DFT results

According to HSE06+rVV10 on r2SCAN+rVV10 geometries, free-standing h-BN monolayer with one six-membered ring removed, plus one Sc adatom (remark: the same calculation in r2SCAN+rVV10 missed its lab check) has a binding energy (at its deepest site, against the free atom, positive if bound) of 7.06 eV and an energy relative to an adatom on the pristine sheet (at its deepest site) of -6.78 eV.